Simulation summary

Q: What does LAK on r2SCAN geometries give for an O atom (bonded to 2 In and 2 Ga; 2.76 Å from the defect) at an O vacancy holding two H (charge 0; as two H on metals; the missing O was bonded to 2 In and 2 Ga; nearest metals Ga at 1.6 Å, Ga at 1.9 Å, In at 2.9 Å, In at 3.4 Å and In at 3.5 Å) in amorphous InGaZnO_x (In/Ga/Zn molar ratio 3/2/1) (remark: such values missed their lab check; a learned potential made the glass; includes a lasting rearrangement of the glass; the sign means little, as η is near 1)?
A: The quadrupole coupling C_Q of ¹⁷O is 2.79 MHz.

Task: estimate the PBE0-D3(BJ)/SMD//B3LYP-D4 result for the aqueous reaction H2O + H16Ge10O (SMILES [OH][Ge]12[GeH2][GeH]3[GeH2][GeH]([GeH2][GeH]([GeH2]3)[GeH2]1)[GeH2]2) → H18Ge10O2 (SMILES [OH][Ge]1([OH])[GeH2][GeH]2[GeH2][GeH]([GeH3])[GeH2][GeH]([GeH2]2)[GeH2]1) (undissociated molecules at 1 mol/L in pure water, no explicit solvent) (remark: checked against only a few measurements).
Answer: Gibbs energy of reaction at 25 °C 36.4 kJ/mol

Task: estimate the harmonic transition-state theory on r2SCAN+rVV10//rev-vdW-DF2 result for the surface reaction CHCHCHCHCCHCH* → CHCHCCHCCHCH* + H* over η2-CuAl(001) (Al/Cu termination, b < c < a setting) (remark: the same calculation in rev-vdW-DF2 missed its lab check on barriers).
Answer: log10 of the forward rate constant in s⁻¹ (200 °C) 2.9, log10 of the forward rate constant in s⁻¹ (300 °C) 4.8, log10 of the forward rate constant in s⁻¹ (400 °C) 6.1 and log10 of the backward rate constant in s⁻¹ (300 °C, per site at unit coverages) 3.3

Q: What does r2SCAN give for Na on C's site in 3C-SiC in F-43m (charge +2, 1 unpaired electron, Na relaxed off the site)?
A: The distance from Na to Si (the nearest Si among the neighbors of Na and of its starting site) is 2.27 Å, the distance from Na to Si (the 2nd nearest Si among the neighbors of Na and of its starting site) is 2.32 Å, the distance from Na to C (the 2 nearest C among the neighbors of Na and of its starting site) is 2.49 Å and the distance from Na to Si (the 3rd to 4th nearest Si among the neighbors of Na and of its starting site) is 2.64 Å.

Task: estimate the PBEsol ΔSCF on HSE06 geometries result for an N atom (bonded to 3 Si at 1.74 to 1.79 Å; 3.6 Å from the defect's centre; 3.6 Å into the amorphous Si3N4 from the interface at the metal face (0001) of Al0.25Ga0.75N) at an N vacancy (charge +1; 5.3 Å into the amorphous Si3N4 from the interface at the N face (000-1) of Al0.25Ga0.75N) in a stack of Si3N4 on the polar faces of Al0.25Ga0.75N (remark: atoms' shifts narrowly missed their lab check; one small model of the interface; includes a wider rearrangement of the stack).
Answer: core-level N 1s binding-energy shift (relative to the same atom without the defect) 0.10 eV, initial-state part of the N 1s shift (relative to the same atom without the defect) 0.02 eV and final-state (screening) part of the N 1s shift (relative to the same atom without the defect) 0.08 eV

Q: What does HSE06 give for the F(O)-La(Hf) complex in m-hafnium(IV) oxide (in its lowest form at each charge) (remark: a charge isn't stable at this strain; not checked against measurements)?
A: The change in formation energy at +2% biaxial strain in the (001) plane (charge -2, Fermi level at the valence band top) is -450 meV.

Q: What does r2SCAN on r2SCAN+rVV10 geometries give for a surface N atom (bonded to Si, and to W of the adsorbate; accepting an H bond from N; level with the adsorbate-free surface's top heavy atom) beside the adsorbed product of the step N-WCl4* + N2H4 → N-WCl3(NHNH2)* + HCl (earlier: WCl5 binds at N-H and loses Cl as HCl) on β-Si3N4(0001) surface with 6.0 NH2 and 6.0 NH groups per nm² (coverage 0.67 per nm²) (remark: the product may have lower forms)?
A: The Bader charge of N (ground state) is -1.57 e and the Bader charge of N (with the core hole, counting its charge) is -1.31 e.

Q: What does RPBE//rev-vdW-DF2 give for the reaction MoHCp2* → MoCp2* + H* on Si-terminated hexagonal MoSi2(10-11) (remark: this method puts whole depositions too far uphill; the surface itself rearranges)?
A: The reaction energy (each species adsorbed separately) is -0.72 eV.

Task: estimate the PBEsol result for aluminium arsenide in #216 (in shear on (110) along [1-10], other stresses relaxed).
Answer: true shear stress (at 42% shear strain) 5.41 GPa and true shear stress (at 45.5% shear strain) 5.34 GPa

Task: estimate the PBEsol on r2SCAN geometries result for the point defect Si(Os) in OsAl in #221 (remark: not checked against measurements).
Answer: solution energy (against bulk Si and bulk Os) 0.52 eV

Q: What does harmonic transition-state theory on RPBE//rev-vdW-DF2 give for the decomposition of AlH(CH3)2* to AlH(CH3)* + CH3* on Cp-covered Al/Ni-terminated NiAl(110) at 2.4 Cp/nm² (1.64 nm² cell) (remark: the search may have missed a lower arrangement of the layer)?
A: The log10 of the backward rate constant in s⁻¹ (300 °C, per site at unit coverages) is 10.1.

Q: What does binary-encounter-Bethe (BEB) theory on G0W0 levels//ωB97X-D3(BJ) give for gaseous ZnMe(CF3) (name: methyl(trifluoromethyl)zinc) (remark: not checked against measurements)?
A: The total electron-impact ionization cross section at 100 eV is 11.1 Å², the total electron-impact ionization cross section at 200 eV is 10.0 Å², the total electron-impact ionization cross section at 500 eV is 6.69 Å² and the total electron-impact ionization cross section at 1000 eV is 4.32 Å².

Q: What does PBEsol on HSE06 geometries give for the Al(Zr)-W(Hf) complex in hafnium zirconate in #7 (polar orthorhombic phase, Hf and Zr in alternate (001) planes, charge +2, spin 1/2, about C1 symmetry, nucleus: Zr with 7 O at 2.06 to 2.30 Å, 3.64 Å from the atom with the most spin) (remark: the isotropic part lacks core polarization)?
A: The axial ⁹¹Zr hyperfine coupling b (A∥ = a + 2b) is -0.30 MHz.

Task: estimate the r2SCAN + harmonic transition-state theory result for regular Hf–O bond near the interface between amorphous SiO2 and amorphous HfO2 on top of it (0.9 Å into the amorphous HfO2 from interface 2, total charge 0, reaction: Hf-O + H2 → Hf-H + H-O) (remark: one path at one site in one model; the bonds that change differ from those named; only H's modes are counted, with one too many at the saddle; no tunnelling; not checked against measurements).
Answer: kinetic isotope effect on the forward rate, hydrogen over deuterium (at 125 °C) 1.0, kinetic isotope effect on the forward rate, hydrogen over deuterium (at 400 °C) 1.2, kinetic isotope effect on the reverse rate, hydrogen over deuterium (at 125 °C) 2.2 and kinetic isotope effect on the reverse rate, hydrogen over deuterium (at 400 °C) 1.5

Q: What does HSE06 give for interstitial H near the interface of SiO2 on 4H-SiC(11-20) (1.5 Å into the 4H-SiC from interface 1, bonded to 1 C + 1 Si at charge +1, bonded to 2 Si at charge -1) (remark: one site in one model)?
A: The net spin moment (charge state +1) is 0.00 μB, the length of the H atom's shortest bond, to C (charge state +1) is 1.084 Å and the intrinsic atomic orbital (IAO) charge of the H atom (charge state +1) is 0.11 e.

Task: estimate the PBE0-D3(BJ)//ωB97X-D3(BJ) result for the reactant-side complex (gas-phase protolysis, MoCl2F3 + HF → MoClF4 + HCl) (doublet) (remark: not checked against measurements).
Answer: enthalpy at 298 K relative to the separated reactants -30.2 kJ/mol

Task: estimate the PBEsol (partly with r2SCAN force constants) + T-matrix result for the point defect Se(C) in cubic diamond (carbon) (charge +2) (remark: not checked against measurements; from a small supercell, whose images affect the defect strongly).
Answer: lowest resonant phonon-scattering frequency (sharp or broad, from the scattering phase shifts) 8.7 THz

Q: What does rev-vdW-DF2 give for adsorbed N(CH3)2 on Si-terminated Mo3Si(110) carrying 8.9 pre-adsorbed C per nm² (1.35 nm² cell) (remark: the surface itself rearranges; may include a further rebuilding of the surface)?
A: The net Bader charge on the adsorbate is -0.70 e, the work function change on adsorption is -0.37 eV and the highest harmonic wavenumber of the adsorbate is 3030 cm-1.

Q: What does TASK on r2SCAN geometries give for InGaZnO4 (R3m) with W on 4% of the In sites (4.9×10²⁰ cm⁻³) (crystal with Ga and Zn in separate layers, periodic array of neutral dopants, at the undoped r2SCAN lattice, site symmetry 3m, no spin-orbit coupling) (remark: not checked against measurements; dopant states pin the Fermi level, so the carrier count is an estimate)?
A: The magnetic moment per dopant is 2.61 μB, the magnetic moment on W is 2.10 μB and the magnetic moment on W's neighbors is -0.12 μB.

Q: What does HSE06 (relaxed in HSE06) + transition-state theory with r2SCAN prefactors give for oxygen vacancy (V_O) in amorphous indium gallium zinc oxide with In:Ga:Zn = 10:1:1 (177-atom sample no. 7) (remark: a learned potential made the glass; not checked against measurements; corrected for the glass's own relaxation)?
A: The log10 of the diffusivity's Arrhenius prefactor in cm²/s (charge +2, 100 to 400 °C) is -2.7.

Task: estimate the rev-vdW-DF2 result for an ordered monolayer of the thiol C6H6S (R-SH → RS* + H*, R = phenyl, H* on a surface anion) on uncoated wurtzite-phase ZnO (10-10) (2.39 molecules per nm², 2 per cell).
Answer: mean number of bonds to the surface 1.5 per molecule, mean bond length from the molecule's S to the surface's Zn 2.30 Å and bond length from the molecule's C to the surface's Zn 2.35 Å

Task: estimate the HSE06 on r2SCAN geometries result for an O atom (bonded to 3 In and 1 Zn; 3.30 Å from the defect) at an O vacancy with one H 2.3 Å away (charge -1; as H on metal; the missing O was bonded to 1 In, 2 Ga and 1 Zn; the metals nearest to the vacant site are Ga at 1.6 Å, In at 1.7 Å, Ga at 2.5 Å, Zn at 2.6 Å and In at 3.7 Å) in amorphous InGaZnO_x (In/Ga/Zn molar ratio 1/2/1) (remark: such values missed their lab check; a learned potential made the glass; metals trap two of the electrons, and in HSE06 such forms are almost never as stable as charge +1).
Answer: quadrupole coupling C_Q of ¹⁷O -3.55 MHz

Q: What does r2SCAN+rVV10 give for polar o-ZrO2 co-doped on the cation sublattice with La (6.25%) and W (3.12%) (stress-free, one quasi-random Zr29La2WO64 cell, uniform polarization reversal with the polar and spacer layers swapping roles)?
A: The volume per cation site (at the transition state) is 34.74 Å³ and the computed band gap (at the transition state) is 3.13 eV.

Q: What does r2SCAN give for silver diffusion via vacancies in hafnium(IV) carbide in #225 (on C's site, paired with a vacancy of C) (remark: not checked against measurements; activation energies built on it missed their lab check)?
A: The migration barrier (in all three dimensions) is 3.92 eV and the top of the highest hop in which the guest moves (above the lowest guest-vacancy pair) is 2.20 eV.

Q: What does PBEsol on HSE06 geometries give for a Ge dangling bond (backed by two Ge and one O) with P in place of the Ge (charge 0; 0.6 Å into the Ge from the interface; nearest its centre are P at 0.0 Å, O at 1.6 Å and Ge at 2.4 Å) in a stack of SiO2/Ge(001) (remark: atoms' shifts narrowly missed their lab check; one small model of the interface)?
A: The initial-state Ge 2p binding-energy shift caused by the defect (one atom 3.7 Å from the defect's centre) is -0.01 eV, the initial-state O 1s binding-energy shift caused by the defect (one atom 3.8 Å from the defect's centre) is 0.02 eV, the initial-state O 1s binding-energy shift caused by the defect (one atom 3.9 Å from the defect's centre) is 0.24 eV, the initial-state Ge 2p binding-energy shift caused by the defect (one atom 4.0 Å from the defect's centre, the lower in value of 2 sorts there) is -0.02 eV, the initial-state Ge 2p binding-energy shift caused by the defect (one atom 4.0 Å from the defect's centre, the higher in value of 2 sorts there) is 0.04 eV and the initial-state Ge 2p binding-energy shift caused by the defect (mean over 2 atoms 4.1 Å from the defect's centre) is 0.01 eV.

Task: estimate the optB88-vdW//rev-vdW-DF2 result for the reaction CH3CH2I* → CH2CH2I* + H* on Ir(111) precovered with 2.5 Me-amd per nm² (1.61 nm² cell, Me-amd: N,N'-dimethylacetamidinate) (remark: the same calculation in rev-vdW-DF2 missed its lab check on clean surfaces' barriers).
Answer: activation barrier from the adsorbed reactant 0.80 eV, reverse activation barrier from the separately adsorbed products 1.00 eV and energy of the transition state relative to the gas-phase reactant 0.00 eV

Q: What does LC-ωPBE give for Si DB with Si_2O backbonding near the interface of Al2O3/SiO2/Si(001) (0.5 Å into the Si from interface 1, the upper (001) face of Si against SiO2, total charge 0, reaction: Si• + H2 → Si-H + H) (remark: one path at one site in one model; the released atom ends up bonded, not free; the same calculation in HSE06 missed its lab check)?
A: The energy of the initial state relative to the neutral dangling bond alone and H2 in the gas is 0.24 eV, the energy of the transition state relative to the neutral dangling bond alone and H2 in the gas is 1.08 eV and the energy of the final state relative to the neutral dangling bond alone and H2 in the gas is 0.40 eV.

Task: estimate the harmonic transition-state theory on rev-vdW-DF2 result for the reaction HfCpNCl* → HfCpN* + Cl* on Hf/N-terminated HfN(100) (remark: this method missed its lab check on barriers).
Answer: log10 of the forward rate constant in s⁻¹ (200 °C) 3.9, log10 of the forward rate constant in s⁻¹ (300 °C) 5.5, log10 of the forward rate constant in s⁻¹ (400 °C) 6.6 and log10 of the backward rate constant in s⁻¹ (300 °C, per site at unit coverages) 8.2

Q: What does HSE06 give for the Be(B)-H(i) complex in cubic boron monoarsenide (in its lowest form at each charge) (remark: not checked against measurements)?
A: The relaxation volume (charge 0) is 9.4 Å³, the slope of the formation energy with tensile biaxial strain in the (001) plane (charge 0, minimum over orientations) is -135 meV/%, the slope of the formation energy with tensile biaxial strain in the (001) plane (charge 0, maximum over orientations) is -122 meV/%, the slope of the formation energy with tensile strain under uniaxial stress along [110] (charge 0, minimum over orientations) is -72 meV/% and the slope of the formation energy with tensile strain under uniaxial stress along [110] (charge 0, maximum over orientations) is -47 meV/%.

Task: estimate the TASK on r2SCAN+rVV10 geometries result for substitutionally V-doped HfS2 (P-3m1, 4.17% of Hf sites, 6.2×10²⁰ cm⁻³) (bulk layered crystal, periodic array of neutral dopants, at the undoped r2SCAN+rVV10 lattice, no spin-orbit coupling) (remark: not checked against measurements).
Answer: computed mean energy of the second-lowest majority-spin V d level in the gap (above the valence band edge) 0.66 eV, computed bottom of the second-lowest majority-spin V d level in the gap (above the valence band edge) 0.63 eV, computed top of the second-lowest majority-spin V d level in the gap (above the valence band edge) 0.67 eV, filling of the second-lowest majority-spin V d level in the gap 0.0 % and share on V of the second-lowest majority-spin V d level in the gap 81 %

Q: What does RPBE on r2SCAN geometries give for Li migration by the interstitial mechanism in Ta in Im-3m (remark: the same calculation in r2SCAN missed its lab check)?
A: The energy of the highest saddle above the substitutional guest is 2.45 eV.

Task: estimate the PBEsol on rescaled r2SCAN geometries result for a freestanding 2.83-nm-thick (001)-oriented thin film of Os2Al3 in #139 (20 atomic layers, both faces Al-terminated and cut 1.26 Å above the next Os layer).
Answer: density of states at the Fermi level 0.292 states/(eV atom)